Computed values

h-boron nitride (P63/mmc), under an applied pressure of 6 GPa
functional: HSE06
calculated band gap: 5.4 eV
measured: BN (hexagonal, P63/mmc) at ambient pressure: band gap 5.9 eV